Computed values

Task: estimate the HSE06 + spin-orbit coupling result for In0.3125Ga0.6875Sb/In0.1875Al0.8125Sb on In0.1875Al0.8125Sb(001).
Answer: conduction band offset ΔEc (positive if lower in In₀.₃₁₂₅Ga₀.₆₈₇₅Sb) 0.806 eV, valence band offset ΔEv (positive if lower in In₀.₁₈₇₅Al₀.₈₁₂₅Sb) 0.390 eV, computed band gap of In₀.₃₁₂₅Ga₀.₆₈₇₅Sb 0.286 eV and computed band gap of In₀.₁₈₇₅Al₀.₈₁₂₅Sb 1.482 eV

Q: What does HSE06 + spin-orbit coupling give for the interface of AlₓGa₁₋ₓN (x = 0.5625) with AlN, coherently strained to (0001)-oriented AlN?
A: The conduction band offset ΔEc (positive if lower in Al₀.₅₆₂₅Ga₀.₄₃₇₅N) is 0.736 eV, the computed band gap of Al₀.₅₆₂₅Ga₀.₄₃₇₅N is 4.539 eV and the computed band gap of AlN is 5.636 eV.

Q: What does HSE06 + spin-orbit coupling give for the interface of Si₁₋ₓSnₓ (x = 0.125) with Ge, coherently strained to (110)-oriented Ge?
A: The conduction band offset ΔEc (positive if lower in Si₀.₈₇₅Sn₀.₁₂₅) is 0.307 eV, the valence band offset ΔEv (positive if lower in Ge) is -0.408 eV, the computed band gap of Si₀.₈₇₅Sn₀.₁₂₅ is 0.817 eV and the computed band gap of Ge is 0.716 eV.

Task: estimate the HSE06 + spin-orbit coupling result for the interface of HgₓCd₁₋ₓSe (x = 0.4375) with CdSe, coherently strained to (001)-oriented ZnTe.
Answer: conduction band offset ΔEc (positive if lower in Hg₀.₄₃₇₅Cd₀.₅₆₂₅Se) 0.524 eV, valence band offset ΔEv (positive if lower in CdSe) 0.256 eV, computed band gap of Hg₀.₄₃₇₅Cd₀.₅₆₂₅Se 0.601 eV and computed band gap of CdSe 1.381 eV

Task: estimate the HSE06 + spin-orbit coupling result for Cd0.8125Mg0.1875Se/CdS0.625Te0.375 on GaSb(001).
Answer: conduction band offset ΔEc (positive if lower in Cd₀.₈₁₂₅Mg₀.₁₈₇₅Se) 0.013 eV, valence band offset ΔEv (positive if lower in CdS₀.₆₂₅Te₀.₃₇₅) -0.440 eV, computed band gap of Cd₀.₈₁₂₅Mg₀.₁₈₇₅Se 1.724 eV and computed band gap of CdS₀.₆₂₅Te₀.₃₇₅ 1.297 eV

Task: estimate the HSE06 + spin-orbit coupling result for In0.4375Al0.5625As/In0.625Ga0.375P on In0.9375Ga0.0625P(001).
Answer: conduction band offset ΔEc (positive if lower in In₀.₄₃₇₅Al₀.₅₆₂₅As) -0.203 eV, valence band offset ΔEv (positive if lower in In₀.₆₂₅Ga₀.₃₇₅P) 0.027 eV, computed band gap of In₀.₄₃₇₅Al₀.₅₆₂₅As 1.577 eV and computed band gap of In₀.₆₂₅Ga₀.₃₇₅P 1.401 eV

Q: What does a dielectric-dependent hybrid + spin-orbit coupling give for the interface of YAlₓLu₁₋ₓO₃ (x = 0.25) with LaGaₓSc₁₋ₓO₃ (x = 0.5), coherently strained to (001)-oriented SrTiO₃ (remark: this method failed a lab check: barrier for electrons)?
A: The conduction band offset ΔEc (positive if lower in YAl₀.₂₅Lu₀.₇₅O₃) is -0.044 eV.

Q: What does HSE06 + spin-orbit coupling give for the interface of In₀.₅Ga₀.₅As₀.₅₆₂₅Sb₀.₄₃₇₅ with InₓGa₁₋ₓSb (x = 0.0625), coherently strained to (001)-oriented GaSb?
A: The conduction band offset ΔEc (positive if lower in In₀.₅Ga₀.₅As₀.₅₆₂₅Sb₀.₄₃₇₅) is 0.523 eV, the valence band offset ΔEv (positive if lower in In₀.₀₆₂₅Ga₀.₉₃₇₅Sb) is -0.264 eV, the computed band gap of In₀.₅Ga₀.₅As₀.₅₆₂₅Sb₀.₄₃₇₅ is 0.241 eV and the computed band gap of In₀.₀₆₂₅Ga₀.₉₃₇₅Sb is 0.499 eV.